| formula | space group | system | method | heat of formation [eV/atom] |
|---|---|---|---|---|
| SnTaVS$_{6}$ | No. 149 | 2D form, 1 layer | PBE+D3(BJ) | -0.69 |